[r²SCAN] Sc2Mg3Al3 (P-6m2): mean net atomic charge of Sc from Bader analysis = 1.18 e, mean net atomic charge of Mg from Bader analysis = 1.28 e, mean net atomic charge of Al from Bader analysis = -1.77 e
[r²SCAN] Sm2Cr2C3 (C2/m): mean net atomic charge of Sm from Bader analysis = 1.55 e, mean net atomic charge of Cr from Bader analysis = 0.99 e, mean net atomic charge of C from Bader analysis = -1.69 e